{"compound": "CdZnSb₂", "space_group": "Pca2₁", "system": "temperature: 600, bands: hse06, carriers: electrons, doping: 19", "method": "strained cells' stresses (r2SCAN+rVV10)", "longitudinal modulus used as AMSET input [GPa]": 84}
{"compound": "CsSbTeO6", "space_group": "Imma", "system": "temperature: 300, bands: hse06, carriers: electrons, doping: 19", "method": "strained cells' stresses (r2SCAN)", "longitudinal modulus used as AMSET input [GPa]": 251}
{"compound": "BaGe2As2", "space_group": "P42mc", "system": "temperature: 300, bands: hse06, carriers: holes, doping: 19", "method": "strained cells' stresses (r2SCAN)", "longitudinal modulus used as AMSET input [GPa]": 91}
{"compound": "La₃Au₃Bi₄", "space_group": "I4̄3d", "system": "temperature: 300, bands: hse06, carriers: holes, doping: 19", "method": "strained cells' stresses (r2SCAN+rVV10)", "longitudinal modulus used as AMSET input [GPa]": 126}
{"compound": "NbFeSb", "space_group": "F-43m", "method": "strained cells' stresses (r2SCAN)", "longitudinal modulus used as AMSET input [GPa]": 298}
{"compound": "MgCd3Sb4", "space_group": "Pc", "system": "temperature: 600, bands: hse06, carriers: holes, doping: 19", "method": "strained cells' stresses (r2SCAN+rVV10)", "longitudinal modulus used as AMSET input [GPa]": 76}
{"compound": "CuAu₂VTe₄", "space_group": "P4̄2m", "system": "temperature: 600, bands: hse06, carriers: holes, doping: 19", "method": "strained cells' stresses (r2SCAN)", "longitudinal modulus used as AMSET input [GPa]": 53}
{"compound": "GaGe2SbTe6", "space_group": "R3", "system": "temperature: 600, bands: hse06, carriers: electrons, doping: 19", "method": "strained cells' stresses (r2SCAN+rVV10)", "longitudinal modulus used as AMSET input [GPa]": 47}
{"compound": "Tl₄Ni₃PdO₁₄", "space_group": "R3̄m", "system": "temperature: 900, bands: hse06, carriers: electrons, doping: 19", "method": "strained cells' stresses (r2SCAN+U)", "longitudinal modulus used as AMSET input [GPa]": 330}
{"compound": "zinc-blende SnSi", "system": "temperature: 600, bands: hse06, carriers: electrons, doping: 19", "method": "strained cells' stresses (r2SCAN)", "longitudinal modulus used as AMSET input [GPa]": 120}
{"compound": "CuAgP₄", "space_group": "P2₁", "system": "temperature: 600, carriers: holes, doping: 19", "method": "DFT-r2SCAN", "longitudinal modulus used as AMSET input [GPa]": 137}
{"compound": "Sn₅TeS₄", "space_group": "Cmc2₁", "system": "temperature: 600, bands: hse06, carriers: holes, doping: 19", "method": "strained cells' stresses (r2SCAN+rVV10)", "longitudinal modulus used as AMSET input [GPa]": 52}